Relaxed structures from a DFT study of these cases:
- atomic F on the Si/Ti-terminated C54-TiSi2(131) surface; axes a < b < c, 1.4 F atoms/nm²
- subsurface interstitial F under the Si/Ti-terminated C54-TiSi2(131) surface; axes a < b < c, 1.4 F atoms/nm²
- inward diffusion of F at the Si/Ti-terminated C54-TiSi2(131) surface; axes a < b < c, 1.4 F atoms/nm²
- outward diffusion of F at the Si/Ti-terminated C54-TiSi2(131) surface; axes a < b < c, 1.4 F atoms/nm²
- the transition state for diffusion of F into the Si/Ti-terminated C54-TiSi2(131) surface; axes a < b < c, 1.4 F atoms/nm²

They can include metastable forms, forms that only their symmetry keeps from distorting, and reference structures, such as a clean host or a free molecule. Many lattices were held, and may come from another functional. Learned potentials proposed many of the starting structures, and made any amorphous part.

A slab (1 F, 40 Si and 20 Ti atoms), relaxed in rev-vdW-DF2 with the first 18 atoms held:
61
Lattice="8.3057 0 0 -4.139 8.8658 0 0 0 23.3" pbc="T T F"
Si -1.577 3.965 5.5
Si 1.216 3.954 5.54
Ti 3.972 3.96 5.52
Ti -2.25 8.393 5.52
Si 0.507 8.398 5.5
Si 3.299 8.387 5.54
Si 0.493 1.588 6.075
Si 3.285 1.577 6.115
Ti 6.042 1.582 6.095
Ti -0.18 6.015 6.095
Si 2.576 6.021 6.075
Si 5.368 6.01 6.115
Ti -0.194 3.316 7.821
Si 2.562 3.321 7.801
Si 5.355 3.31 7.841
Si -0.868 7.743 7.841
Ti 1.889 7.749 7.821
Si 4.646 7.754 7.801
Si 4.608 0.957 8.321
Si -1.612 5.39 8.324
Ti 1.864 0.943 8.366
Si 7.421 0.932 8.378
Si 1.201 5.365 8.387
Ti 3.949 5.373 8.369
Si 1.201 2.666 10.138
Ti 3.952 2.674 10.101
Si 6.718 2.66 10.092
Ti -2.273 7.106 10.114
Si 0.487 7.101 10.081
Si 3.268 7.104 10.136
Si 0.466 0.316 10.645
Si 3.265 0.299 10.697
Ti 6.003 0.297 10.696
Ti -0.205 4.725 10.695
Si 2.562 4.738 10.671
Si 5.362 4.71 10.664
Si 4.649 6.441 12.303
Ti -0.216 2.017 12.432
Si 5.345 2.042 12.44
Si 2.524 2.051 12.352
Ti 1.852 6.464 12.416
Si -0.868 6.439 12.461
Ti -2.29 8.504 12.942
Si 0.445 8.554 12.944
Si -1.615 4.075 12.976
Si 1.14 4.099 12.971
Si 3.263 8.486 13.017
Ti 3.944 4.086 13.117
Si 3.407 6.196 14.532
Si 1.061 1.263 14.653
Si 6.648 1.394 14.734
Ti 3.877 1.486 14.699
Ti -2.305 5.836 14.671
Si 0.449 5.835 14.775
F 2.902 3.5 15.004
Ti -0.179 3.415 15.241
Si -0.901 7.932 15.178
Ti 1.791 7.928 15.256
Si 5.587 3.448 15.354
Si -3.561 7.934 15.487
Si 2.098 2.498 16.403

A slab (1 F, 40 Si and 20 Ti atoms), relaxed in rev-vdW-DF2 with the first 18 atoms held:
61
Lattice="8.3057 0 0 -4.139 8.8658 0 0 0 23.3" pbc="T T F"
Si -1.577 3.965 5.5
Si 1.216 3.954 5.54
Ti 3.972 3.96 5.52
Ti -2.25 8.393 5.52
Si 0.507 8.398 5.5
Si 3.299 8.387 5.54
Si 0.493 1.588 6.075
Si 3.285 1.577 6.115
Ti 6.042 1.582 6.095
Ti -0.18 6.015 6.095
Si 2.576 6.021 6.075
Si 5.368 6.01 6.115
Ti -0.194 3.316 7.821
Si 2.562 3.321 7.801
Si 5.355 3.31 7.841
Si -0.868 7.743 7.841
Ti 1.889 7.749 7.821
Si 4.646 7.754 7.801
Si 4.61 0.953 8.319
Si -1.615 5.392 8.329
Ti 1.863 0.939 8.365
Si 7.422 0.931 8.382
Si 1.199 5.365 8.374
Ti 3.95 5.377 8.364
Si 1.183 2.668 10.123
Ti 3.95 2.669 10.096
Si 6.7 2.668 10.084
Ti -2.278 7.109 10.112
Si 0.494 7.09 10.101
Si 3.277 7.099 10.141
Si 0.463 0.307 10.685
Si 3.265 0.283 10.655
Ti 6.007 0.291 10.687
Ti -0.215 4.727 10.684
Si 2.555 4.744 10.651
Si 5.344 4.73 10.693
Si 2.63 2.036 12.303
Ti -0.201 2.013 12.438
Si 4.631 6.483 12.402
Si 5.359 1.986 12.453
Si -0.891 6.449 12.482
Ti 1.874 6.444 12.459
Si -1.626 4.038 12.949
Si 0.433 8.501 12.935
Si 1.251 4.076 12.985
Ti 3.964 4.082 12.957
Ti -2.347 8.587 13.039
Si 3.225 8.468 13.084
F 0.761 1.524 14.265
Ti 3.92 1.376 14.647
Si 0.373 5.781 14.64
Ti -2.243 5.764 14.672
Si 3.368 5.786 14.763
Si 6.429 1.395 14.876
Ti -0.172 3.272 15.111
Ti 1.765 7.845 15.237
Si 2.606 3.515 15.259
Si 5.226 3.497 15.321
Si 4.594 7.78 15.407
Si -1.117 8.009 15.353
Si 1.66 1.307 16.069

A slab (1 F, 40 Si and 20 Ti atoms), relaxed in rev-vdW-DF2 with the first 18 atoms held:
61
Lattice="8.3057 0 0 -4.139 8.8658 0 0 0 23.3" pbc="T T F"
Si -1.577 3.965 5.5
Si 1.216 3.954 5.54
Ti 3.972 3.96 5.52
Ti -2.25 8.393 5.52
Si 0.507 8.398 5.5
Si 3.299 8.387 5.54
Si 0.493 1.588 6.075
Si 3.285 1.577 6.115
Ti 6.042 1.582 6.095
Ti -0.18 6.015 6.095
Si 2.576 6.021 6.075
Si 5.368 6.01 6.115
Ti -0.194 3.316 7.821
Si 2.562 3.321 7.801
Si 5.355 3.31 7.841
Si -0.868 7.743 7.841
Ti 1.889 7.749 7.821
Si 4.646 7.754 7.801
Si 4.609 0.958 8.321
Si -1.614 5.389 8.325
Ti 1.866 0.94 8.363
Si 7.419 0.933 8.374
Si 1.201 5.362 8.388
Ti 3.946 5.372 8.366
Si 1.196 2.659 10.139
Ti 3.959 2.674 10.113
Si 6.712 2.665 10.093
Ti -2.271 7.103 10.111
Si 0.483 7.098 10.101
Si 3.251 7.092 10.129
Si 0.447 0.295 10.628
Si 3.257 0.298 10.685
Ti 5.998 0.294 10.675
Ti -0.206 4.723 10.693
Si 2.549 4.734 10.686
Si 5.34 4.73 10.68
Ti -0.177 2.021 12.406
Si 2.555 2.037 12.409
Si 5.313 2.002 12.439
Si 4.619 6.451 12.381
Si -0.889 6.441 12.466
Ti 1.864 6.459 12.459
Ti -2.329 8.528 12.878
Si -1.622 4.056 12.961
Ti 3.939 4.096 12.993
Si 0.419 8.515 12.982
Si 3.288 8.493 12.982
Si 1.218 4.069 13.097
Si 6.697 1.48 14.49
Ti -2.316 5.805 14.639
Si 1.281 1.355 14.747
Si 0.34 5.896 14.686
Ti 4.031 1.307 14.836
Si 3.273 5.821 14.766
Ti -0.215 3.436 15.242
Si 4.546 7.916 15.173
Si 2.557 3.45 15.268
Si 5.306 3.502 15.304
Si -1.283 7.997 15.28
Ti 1.79 7.981 15.264
F 5.201 0.276 16.602

A slab (1 F, 40 Si and 20 Ti atoms), relaxed in rev-vdW-DF2 with the first 18 atoms held:
61
Lattice="8.3057 0 0 -4.139 8.8658 0 0 0 23.3" pbc="T T F"
Si -1.577 3.965 5.5
Si 1.216 3.954 5.54
Ti 3.972 3.96 5.52
Ti -2.25 8.393 5.52
Si 0.507 8.398 5.5
Si 3.299 8.387 5.54
Si 0.493 1.588 6.075
Si 3.285 1.577 6.115
Ti 6.042 1.582 6.095
Ti -0.18 6.015 6.095
Si 2.576 6.021 6.075
Si 5.368 6.01 6.115
Ti -0.194 3.316 7.821
Si 2.562 3.321 7.801
Si 5.355 3.31 7.841
Si -0.868 7.743 7.841
Ti 1.889 7.749 7.821
Si 4.646 7.754 7.801
Si 4.609 0.958 8.33
Si -1.59 5.428 8.273
Ti 1.868 0.936 8.386
Si 7.432 0.92 8.364
Si 1.203 5.364 8.399
Ti 3.945 5.382 8.358
Si 6.844 2.569 10.12
Ti 3.942 2.657 10.114
Ti -2.277 7.096 10.145
Si 0.457 7.109 10.082
Si 3.208 7.142 10.079
Si 1.217 2.657 10.159
Si 5.5 4.567 10.355
Si 0.471 0.282 10.749
Si 3.241 0.293 10.724
Ti 5.979 0.303 10.701
Ti -0.192 4.723 10.721
Si 2.532 4.755 10.676
F 4.975 5.784 11.59
Si 2.583 2.085 12.435
Ti 1.807 6.54 12.407
Ti -0.153 2.103 12.492
Si 5.342 2.113 12.464
Si -0.844 6.48 12.53
Ti 3.965 4.242 12.983
Si 0.448 8.585 13.014
Si 3.119 8.712 12.961
Si -1.57 4.121 13.054
Si 1.27 4.133 13.087
Ti -2.311 8.557 13.091
Si 4.064 6.737 13.655
Ti 3.976 1.467 14.718
Si 6.634 1.458 14.735
Si 0.492 5.885 14.735
Si 1.248 1.453 14.785
Ti -2.172 5.863 14.826
Si 2.55 3.569 15.236
Ti -0.225 3.491 15.284
Si 5.216 3.59 15.347
Ti 1.962 7.878 15.274
Si -0.791 7.986 15.314
Si -3.585 8.017 15.621
Si 3.571 5.732 15.789

A slab (1 F, 40 Si and 20 Ti atoms), relaxed in rev-vdW-DF2 with the first 18 atoms held:
61
Lattice="8.3057 0 0 -4.139 8.8658 0 0 0 23.3" pbc="T T F"
Si -1.577 3.965 5.5
Si 1.216 3.954 5.54
Ti 3.972 3.96 5.52
Ti -2.25 8.393 5.52
Si 0.507 8.398 5.5
Si 3.299 8.387 5.54
Si 0.493 1.588 6.075
Si 3.285 1.577 6.115
Ti 6.042 1.582 6.095
Ti -0.18 6.015 6.095
Si 2.576 6.021 6.075
Si 5.368 6.01 6.115
Ti -0.194 3.316 7.821
Si 2.562 3.321 7.801
Si 5.355 3.31 7.841
Si -0.868 7.743 7.841
Ti 1.889 7.749 7.821
Si 4.646 7.754 7.801
Si 4.605 0.957 8.321
Si -1.652 5.396 8.27
Si 1.203 5.357 8.33
Ti 1.868 0.927 8.358
Si 7.43 0.924 8.375
Ti 3.947 5.378 8.396
Si 0.4 7.192 9.977
Si 1.214 2.604 10.138
Si 6.728 2.61 10.102
Ti 3.958 2.673 10.115
Ti -2.265 7.096 10.125
Si 3.268 7.171 10.119
Ti -0.337 4.732 10.544
Si 0.485 0.318 10.7
Si 3.257 0.314 10.735
Ti 6.003 0.292 10.715
Si 5.491 4.684 10.772
Si 3.113 4.867 10.81
F 1.419 5.028 11.362
Si 2.578 2.14 12.357
Si 5.434 2.032 12.509
Ti -0.117 2.051 12.517
Si -0.837 6.494 12.51
Si 4.704 6.503 12.469
Ti 1.973 6.529 12.701
Si -1.504 4.113 12.99
Ti -2.244 8.6 12.996
Si 0.475 8.562 12.962
Ti 4.049 4.129 13.136
Si 3.349 8.555 13.101
Si 1.516 3.952 13.664
Ti 3.993 1.427 14.694
Si 6.649 1.437 14.75
Ti -2.25 5.841 14.708
Si 0.337 5.888 14.688
Si 1.307 1.423 14.882
Si 3.371 5.84 14.972
Si 5.373 3.505 15.332
Ti 1.832 7.892 15.273
Si -3.616 7.959 15.281
Si -0.985 7.998 15.328
Ti -0.242 3.449 15.383
Si 2.615 3.406 15.744

A slab (1 F, 40 Si and 20 Ti atoms), relaxed in rev-vdW-DF2 with the first 18 atoms held:
61
Lattice="8.3057 0 0 -4.139 8.8658 0 0 0 23.3" pbc="T T F"
Si -1.577 3.965 5.5
Si 1.216 3.954 5.54
Ti 3.972 3.96 5.52
Ti -2.25 8.393 5.52
Si 0.507 8.398 5.5
Si 3.299 8.387 5.54
Si 0.493 1.588 6.075
Si 3.285 1.577 6.115
Ti 6.042 1.582 6.095
Ti -0.18 6.015 6.095
Si 2.576 6.021 6.075
Si 5.368 6.01 6.115
Ti -0.194 3.316 7.821
Si 2.562 3.321 7.801
Si 5.355 3.31 7.841
Si -0.868 7.743 7.841
Ti 1.889 7.749 7.821
Si 4.646 7.754 7.801
Si 4.612 0.955 8.317
Si -1.613 5.383 8.319
Ti 1.869 0.942 8.365
Si 7.417 0.932 8.378
Si 1.201 5.362 8.384
Ti 3.943 5.38 8.38
Si 1.208 2.695 10.105
Ti 3.923 2.677 10.077
Si 6.707 2.66 10.091
Ti -2.253 7.079 10.114
Si 0.511 7.098 10.109
Si 3.285 7.105 10.184
Si 0.556 0.318 10.589
Si 3.279 0.288 10.699
Ti 6.024 0.31 10.737
Ti -0.214 4.717 10.697
Si 2.544 4.745 10.701
Si 5.343 4.692 10.673
Ti -0.159 2.066 12.346
Si 4.627 6.458 12.304
Si 2.497 2.052 12.389
Si 5.096 2.093 12.383
Si -0.901 6.382 12.472
F 6.999 0.44 12.644
Ti 1.883 6.406 12.55
Si -1.682 3.981 12.976
Ti 3.876 4.136 13.048
Ti -2.262 8.502 12.991
Si 0.387 8.451 13.007
Si 1.182 4.058 13.111
Si 3.621 8.074 13.779
Ti -2.367 5.765 14.629
Ti 3.872 1.348 14.687
Si 0.281 5.787 14.735
Si 1.079 1.303 14.768
Si 3.278 5.749 15.047
Ti -0.348 3.371 15.233
Si 2.415 3.403 15.272
Si 5.261 3.433 15.27
Si -0.978 7.849 15.258
Ti 1.692 7.803 15.362
Si 6.439 1.369 15.479
Si -3.485 7.834 15.864

A slab (1 F, 40 Si and 20 Ti atoms), relaxed in rev-vdW-DF2 with the first 18 atoms held:
61
Lattice="8.3057 0 0 -4.139 8.8658 0 0 0 23.3" pbc="T T F"
Si -1.577 3.965 5.5
Si 1.216 3.954 5.54
Ti 3.972 3.96 5.52
Ti -2.25 8.393 5.52
Si 0.507 8.398 5.5
Si 3.299 8.387 5.54
Si 0.493 1.588 6.075
Si 3.285 1.577 6.115
Ti 6.042 1.582 6.095
Ti -0.18 6.015 6.095
Si 2.576 6.021 6.075
Si 5.368 6.01 6.115
Ti -0.194 3.316 7.821
Si 2.562 3.321 7.801
Si 5.355 3.31 7.841
Si -0.868 7.743 7.841
Ti 1.889 7.749 7.821
Si 4.646 7.754 7.801
Si 4.607 0.958 8.325
Si -1.615 5.388 8.324
Ti 1.865 0.938 8.363
Si 7.418 0.935 8.387
Si 1.201 5.362 8.384
Ti 3.945 5.376 8.363
Si 1.18 2.662 10.122
Ti 3.95 2.679 10.11
Si 6.703 2.676 10.088
Ti -2.271 7.107 10.1
Si 0.496 7.106 10.085
Si 3.276 7.108 10.129
Si 0.474 0.293 10.68
Si 3.266 0.286 10.691
Ti 6.016 0.301 10.702
Ti -0.201 4.73 10.697
Si 5.339 4.739 10.698
Si 2.545 4.752 10.655
Ti -0.253 2.001 12.412
Si 2.534 2 12.376
Si -0.938 6.464 12.372
Si 4.619 6.462 12.417
Si 5.338 2.04 12.462
Ti 1.869 6.452 12.474
Ti 3.902 4.084 12.926
Si 0.423 8.578 12.925
Si 1.216 3.954 12.952
Si -1.598 4.111 12.971
Ti -2.287 8.503 13.008
Si 3.292 8.487 13.076
F 0.928 6.211 14.369
Si 1.168 1.439 14.677
Ti 3.883 1.443 14.693
Si 6.558 1.431 14.69
Ti -2.225 5.845 14.691
Si 3.57 5.769 14.915
Ti -0.336 3.487 15.249
Si 2.371 3.654 15.183
Ti 1.843 7.823 15.215
Si 5.163 3.586 15.266
Si -3.678 7.957 15.313
Si -1.125 8.051 15.513
Si 0.039 5.984 16.11

A slab (1 F, 40 Si and 20 Ti atoms), relaxed in rev-vdW-DF2 with the first 18 atoms held:
61
Lattice="8.3057 0 0 -4.139 8.8658 0 0 0 23.3" pbc="T T F"
Si -1.577 3.965 5.5
Si 1.216 3.954 5.54
Ti 3.972 3.96 5.52
Ti -2.25 8.393 5.52
Si 0.507 8.398 5.5
Si 3.299 8.387 5.54
Si 0.493 1.588 6.075
Si 3.285 1.577 6.115
Ti 6.042 1.582 6.095
Ti -0.18 6.015 6.095
Si 2.576 6.021 6.075
Si 5.368 6.01 6.115
Ti -0.194 3.316 7.821
Si 2.562 3.321 7.801
Si 5.355 3.31 7.841
Si -0.868 7.743 7.841
Ti 1.889 7.749 7.821
Si 4.646 7.754 7.801
Si 7.432 0.92 8.342
Si -1.616 5.393 8.309
Ti 1.862 0.939 8.352
Si 4.61 0.956 8.351
Si 1.205 5.363 8.395
Ti 3.942 5.381 8.37
Si 6.8 2.683 9.992
Si 1.219 2.655 10.13
Ti 3.983 2.651 10.147
Ti -2.276 7.091 10.114
Si 0.48 7.116 10.107
Si 3.242 7.109 10.16
Si 0.452 0.279 10.658
Si 3.201 0.266 10.708
Ti -0.187 4.716 10.71
Si 2.576 4.71 10.699
Si 5.37 4.745 10.658
Ti 5.951 0.376 10.785
F 5.048 2.15 11.848
Ti -0.138 2.034 12.386
Ti 1.855 6.447 12.445
Si 4.601 6.4 12.386
Si 2.451 2.006 12.481
Si -0.891 6.424 12.476
Ti 4.033 3.93 12.954
Si -1.521 4.106 12.98
Si 0.368 8.443 13.021
Ti -2.328 8.478 12.992
Si 1.193 4.083 13.085
Si 3.298 8.478 13.056
Si 6.284 1.546 14.033
Ti -2.324 5.74 14.688
Si 3.291 5.776 14.698
Si 1.156 1.336 14.78
Ti 3.852 1.307 14.821
Si 0.377 5.816 14.82
Ti -0.342 3.334 15.246
Si 2.495 3.467 15.242
Ti 1.817 7.957 15.223
Si -1.026 7.834 15.319
Si 4.553 7.871 15.27
Si 5.188 3.427 15.432
Si 6.408 1.487 16.374

A slab (1 F, 40 Si and 20 Ti atoms), relaxed in rev-vdW-DF2 with the first 18 atoms held:
61
Lattice="8.3057 0 0 -4.139 8.8658 0 0 0 23.3" pbc="T T F"
Si -1.577 3.965 5.5
Si 1.216 3.954 5.54
Ti 3.972 3.96 5.52
Ti -2.25 8.393 5.52
Si 0.507 8.398 5.5
Si 3.299 8.387 5.54
Si 0.493 1.588 6.075
Si 3.285 1.577 6.115
Ti 6.042 1.582 6.095
Ti -0.18 6.015 6.095
Si 2.576 6.021 6.075
Si 5.368 6.01 6.115
Ti -0.194 3.316 7.821
Si 2.562 3.321 7.801
Si 5.355 3.31 7.841
Si -0.868 7.743 7.841
Ti 1.889 7.749 7.821
Si 4.646 7.754 7.801
Si 4.607 0.958 8.322
Si -1.618 5.392 8.332
Ti 1.865 0.94 8.361
Si 7.422 0.933 8.385
Si 1.2 5.365 8.378
Ti 3.951 5.374 8.353
Si 1.186 2.665 10.122
Ti 3.951 2.673 10.116
Si 6.707 2.679 10.095
Ti -2.277 7.102 10.132
Si 0.463 7.122 10.058
Si 3.287 7.108 10.111
Si 0.478 0.302 10.673
Si 3.251 0.293 10.691
Ti 6.016 0.295 10.698
Ti -0.192 4.746 10.709
Si 2.575 4.743 10.651
Si 5.337 4.731 10.72
Ti 1.832 6.504 12.33
Ti -0.24 2.005 12.427
Si 2.529 2.001 12.388
Si -0.902 6.462 12.43
Si 5.341 2.031 12.466
Si 4.58 6.447 12.471
Si 1.227 3.973 12.918
Si -1.598 4.11 12.96
Ti 3.922 4.066 13.028
Ti -2.3 8.499 13.034
Si 3.262 8.51 13.025
Si 0.415 8.561 12.954
F 1.607 6.174 14.28
Si 1.126 1.384 14.727
Ti 3.883 1.445 14.687
Si 6.592 1.405 14.691
Ti -2.199 5.804 14.723
Si 2.282 3.694 15.124
Si 4.459 7.804 15.131
Ti -0.313 3.492 15.249
Si 5.317 3.498 15.299
Ti 1.78 7.844 15.253
Si -0.926 7.96 15.368
Si 3.792 5.455 15.626
Si 0.017 5.955 16.127

A slab (1 F, 40 Si and 20 Ti atoms), relaxed in rev-vdW-DF2 with the first 18 atoms held:
61
Lattice="8.3057 0 0 -4.139 8.8658 0 0 0 23.3" pbc="T T F"
Si -1.577 3.965 5.5
Si 1.216 3.954 5.54
Ti 3.972 3.96 5.52
Ti -2.25 8.393 5.52
Si 0.507 8.398 5.5
Si 3.299 8.387 5.54
Si 0.493 1.588 6.075
Si 3.285 1.577 6.115
Ti 6.042 1.582 6.095
Ti -0.18 6.015 6.095
Si 2.576 6.021 6.075
Si 5.368 6.01 6.115
Ti -0.194 3.316 7.821
Si 2.562 3.321 7.801
Si 5.355 3.31 7.841
Si -0.868 7.743 7.841
Ti 1.889 7.749 7.821
Si 4.646 7.754 7.801
Si 4.608 0.954 8.325
Si -1.614 5.389 8.326
Ti 1.864 0.94 8.368
Si 7.422 0.931 8.385
Si 1.199 5.365 8.386
Ti 3.949 5.372 8.37
Si 1.183 2.661 10.134
Ti 3.954 2.675 10.105
Si 6.71 2.665 10.097
Ti -2.269 7.107 10.108
Si 0.488 7.099 10.096
Si 3.261 7.093 10.133
Si 0.454 0.303 10.662
Si 3.264 0.299 10.694
Ti 6.009 0.292 10.685
Ti -0.213 4.727 10.684
Si 2.546 4.733 10.673
Si 5.342 4.73 10.691
Ti -0.207 2.018 12.448
Si 2.542 2.047 12.386
Ti 1.865 6.45 12.437
Si 4.624 6.471 12.395
Si 5.351 2 12.467
Si -0.881 6.434 12.466
Si -1.639 4.067 12.945
Ti -2.303 8.54 12.923
Ti 3.93 4.096 12.966
Si 0.439 8.503 12.957
Si 1.2 4.067 13.061
Si 3.278 8.492 13.052
Si 1.233 1.389 14.734
Ti 3.93 1.386 14.662
Si 6.585 1.411 14.676
Ti -2.283 5.808 14.662
Si 3.303 5.828 14.713
Si 0.339 5.869 14.673
Ti -0.273 3.44 15.233
Si -3.634 7.943 15.204
Si 2.538 3.495 15.25
Si 5.251 3.497 15.281
Si -1.049 7.972 15.264
Ti 1.828 7.852 15.425
F 1.83 7.792 17.226

A slab (1 F, 40 Si and 20 Ti atoms), relaxed in rev-vdW-DF2 with the first 18 atoms held:
61
Lattice="8.3057 0 0 -4.139 8.8658 0 0 0 23.3" pbc="T T F"
Si -1.577 3.965 5.5
Si 1.216 3.954 5.54
Ti 3.972 3.96 5.52
Ti -2.25 8.393 5.52
Si 0.507 8.398 5.5
Si 3.299 8.387 5.54
Si 0.493 1.588 6.075
Si 3.285 1.577 6.115
Ti 6.042 1.582 6.095
Ti -0.18 6.015 6.095
Si 2.576 6.021 6.075
Si 5.368 6.01 6.115
Ti -0.194 3.316 7.821
Si 2.562 3.321 7.801
Si 5.355 3.31 7.841
Si -0.868 7.743 7.841
Ti 1.889 7.749 7.821
Si 4.646 7.754 7.801
Si 4.61 0.957 8.328
Si -1.613 5.39 8.316
Ti 1.868 0.944 8.357
Si 7.422 0.931 8.368
Si 1.202 5.364 8.382
Ti 3.946 5.374 8.365
Si 1.206 2.673 10.135
Ti 3.946 2.673 10.11
Si 6.718 2.658 10.093
Ti -2.277 7.096 10.107
Si 0.476 7.106 10.081
Si 3.267 7.108 10.126
Si 0.479 0.319 10.63
Si 5.349 4.714 10.635
Si 3.261 0.293 10.693
Ti 6.007 0.297 10.687
Ti -0.213 4.731 10.682
Si 2.564 4.745 10.698
Si 4.697 6.429 12.316
Ti -0.206 2.002 12.437
Si 2.556 2.046 12.386
Si 5.329 2.027 12.463
Si -0.87 6.426 12.455
Ti 1.872 6.453 12.455
Si -1.632 4.084 12.884
Ti -2.267 8.498 12.927
Si 3.338 8.491 12.909
Si 1.158 4.031 13.013
Si 0.444 8.506 12.962
Ti 3.874 4.137 13.173
F 2.828 5.972 14.301
Si 1.268 1.285 14.734
Ti 3.948 1.371 14.694
Ti -2.406 5.763 14.684
Si 6.77 1.184 14.775
Si 0.118 5.849 14.931
Ti 1.932 7.631 15.017
Si 5.63 3.217 15.099
Ti -0.243 3.407 15.098
Si 2.219 3.355 15.28
Si -1.038 7.938 15.318
Si -3.603 7.987 15.314
Si 4.057 4.258 16.3

A slab (1 F, 40 Si and 20 Ti atoms), relaxed in rev-vdW-DF2 with the first 18 atoms held:
61
Lattice="8.3057 0 0 -4.139 8.8658 0 0 0 23.3" pbc="T T F"
Si -1.577 3.965 5.5
Si 1.216 3.954 5.54
Ti 3.972 3.96 5.52
Ti -2.25 8.393 5.52
Si 0.507 8.398 5.5
Si 3.299 8.387 5.54
Si 0.493 1.588 6.075
Si 3.285 1.577 6.115
Ti 6.042 1.582 6.095
Ti -0.18 6.015 6.095
Si 2.576 6.021 6.075
Si 5.368 6.01 6.115
Ti -0.194 3.316 7.821
Si 2.562 3.321 7.801
Si 5.355 3.31 7.841
Si -0.868 7.743 7.841
Ti 1.889 7.749 7.821
Si 4.646 7.754 7.801
Si 4.608 0.957 8.317
Si -1.613 5.39 8.327
Ti 1.862 0.941 8.364
Si 7.424 0.931 8.382
Si 1.199 5.364 8.368
Ti 3.951 5.377 8.357
Si 1.182 2.674 10.125
Ti 3.944 2.663 10.108
Si 6.697 2.673 10.082
Ti -2.277 7.106 10.109
Si 0.494 7.092 10.094
Si 3.288 7.105 10.134
Si 3.265 0.282 10.639
Si 2.562 4.752 10.63
Si 0.479 0.311 10.699
Ti 6.009 0.298 10.683
Ti -0.215 4.729 10.686
Si 5.343 4.727 10.692
Si 2.607 1.998 12.318
Ti 1.878 6.437 12.435
Si 4.64 6.479 12.387
Ti -0.211 2.022 12.454
Si 5.351 1.99 12.457
Si -0.893 6.459 12.465
Si 1.256 4.06 12.912
Ti 3.955 4.065 12.926
Si 0.452 8.514 12.886
Si -1.642 4.071 12.96
Si 3.243 8.465 13.013
Ti -2.346 8.569 13.174
F 0.736 1.547 14.306
Ti 3.814 1.329 14.684
Si 3.354 5.718 14.736
Ti -2.271 5.801 14.693
Si 0.547 5.619 14.774
Si 6.336 1.417 14.939
Ti -0.164 3.203 15.017
Si -0.593 7.651 15.103
Ti 1.841 7.838 15.099
Si 5.178 3.505 15.321
Si 2.615 3.554 15.31
Si 4.304 7.791 15.282
Si -2.166 8.704 16.294
